When an F atom (in CH3F4W; bonded to W; accepting an H bond from O; one of 4 alike) of the adsorbed product of the step O-WF5* + AlMe3 → O-WMeF4* + AlMe2F (earlier: WF6 binds at O-H and loses F as HF) on α-cristobalite SiO2(101) with 4.9 Q³ silanols/nm² (adsorbate coverage of 0.61 per nm²) is calculated with r2SCAN+rVV10 (remark: the product may have lower forms), the r(F-W) is 1.90 Å, the H-to-acceptor distance in the hydrogen bond received from oxygen is 1.99 Å and the vertical distance above the highest heavy atom of the adsorbate-free surface is 1.9 Å.